First-principles data

Formula	Space group	System	Theory	Remark	Result	experimental value
body-centered cubic Li	-	uniaxial strain ε = -2.4% along [001]	WC	-	basal-plane ρλ 9.677 10⁻¹⁶ Ω m²; ρλ figure of merit for c-axis transport 9.649 10⁻¹⁶ Ω m²	-
Pd2AgS3	#164	-	MACE-MPA-0 (machine-learned potential)	-	bulk elastic modulus 54 GPa	-
Mg2Be2SSe3	#156	-	PET-OMAD-S (machine-learned potential)	-	bulk elastic modulus 60 GPa	-
Li2Zn2AsP	#8	uniaxial strain ε = -1.2% along [100]	DFT-r2SCAN	-	volume 16 Å³/atom	-
AlInO2	I4mm	-	DFT-r2SCAN	doubtful	direction-averaged hole mass mh (harmonic mean) 0.803 m_0	-
ZrMo2N3	P4/nmm	-	DFT-PBEsol	-	formation energy per atom -0.8 eV per atom	-
CaCdZnS3	#8	-	DFT-r2SCAN	-	formation energy per atom -1.3 eV per atom	-
rhombohedral Bi	R-3m	-	DFT-PBEsol	-	a-axis lattice constant 4.519 Å; unit-cell parameter c 11.74 Å; ρ_calc 10.02 g/cm3; mean nearest-neighbour distance 3.074 Å; average nearest-neighbor distance around Bi (CN = 6) 3.273 Å	a = 4.54, c = 11.84 Å (A7 (arsenic type), R-3m), density 9.8 g/cm³ (native bismuth)
Sn3GeO4	R3	-	DFT-HSE06	-	volume 17 Å³/atom	-
TiV2Ga3	Cmmm	-	DFT-PBEsol	-	wavenumber of the lowest-lying optical phonon at the Brillouin zone centre (negative if imaginary) 172.8 1/cm	-
Ga4C3	R-3m	-	DFT-PBEsol	-	wavenumber of the lowest-lying optical phonon at the Brillouin zone centre (negative if imaginary) 95.02 1/cm	-
GeSbS3	R-3	-	DFT (LDA)	-	bulk elastic modulus 37 GPa	-
NaH2I	P21/m	-	HSE06+D3	-	computed smallest direct gap 5.471 eV	-
trigonal In2S3	-	-	DFT-HSE06	-	computed VBM–CBM gap 1.6 eV	In2S3 (γ, P-3m1): optical gap 1.88 eV (300 K, As-doped, absorption)
Ti2NbCN2	#44	-	PET-OMAD-S (machine-learned potential)	-	G_VRH 162.5 GPa; Young's modulus (Voigt–Reuss–Hill average) 403.1 GPa; Poisson's ratio (Voigt–Reuss–Hill average) 0.240; longitudinal wave velocity of the polycrystalline aggregate 8.638 km s⁻¹; S-wave velocity of the polycrystalline material 5.050 km s⁻¹; Debye temperature from elastic constants 775.7 K	-
TmLa2O4I	#123	-	DFT-HSE06	doubtful	computed VBM–CBM gap 3.8 eV	-